Simulation summary

Task: estimate the HSE06-D3(BJ)//r2SCAN+rVV10 result for the etch step (*Si)SiF3 + *Si-F → *Si-*Si + SiF4(g) (SiF4 leaving, with a neighbour's F; once the site has reacted with 2 F2) on Si(110) with a monolayer of F (one on each outermost Si atom) (1.25 nm² cell) (remark: r2SCAN+rVV10 missed its lab check on desorption; may include the relief of strain in an etched pit).
Answer: reaction energy (to the separated products) -0.88 eV and desorption energy of the gaseous product 0.27 eV

Q: What does HSE06 on r2SCAN geometries give for a Ga atom (bonded to 4 O; 2.39 Å from the defect) at interstitial H (charge -1; as a hydroxyl; nearest metals Ga at 2.4 Å, Ga at 2.5 Å, Ga at 2.5 Å, Ga at 2.7 Å and In at 3.3 Å) in amorphous In-Ga-Zn-O (In:Ga:Zn = 1:3:2) (remark: such values missed their lab check; a learned potential made the glass; it may ionize in a larger cell; metals trap two of the electrons, and in HSE06 such forms are almost never as stable as charge +1; the sign means little, as η is near 1)?
A: The quadrupole coupling C_Q of ⁷¹Ga is 16.4 MHz.